1. Mg1 S4 Sc2 (R-3m): r²SCAN+D3(BJ) harmonic mean of the directional hole effective masses 1.751 m₀
2. Pd2 Si2 Ti1 Zr1 (R3m), +1.6% biaxial strain in the (11-20) plane: r²SCAN+rVV10 harmonic mean of the directional hole effective masses 0.679 m₀, strain-induced change in total energy 7.176 meV per atom, direction-averaged in-plane stress σip (positive for tension) 4.033 GPa
3. MgSn5O6 (P4mm), at 3 GPa: rev-vdW-DF2 (remark: doubtful: the gap is so narrow that the bands may be inverted) harmonic mean of the directional hole effective masses 1.708 m₀
4. MnAlSi (Pnma): r²SCAN+rVV10 harmonic mean of the directional hole effective masses 1.136 m₀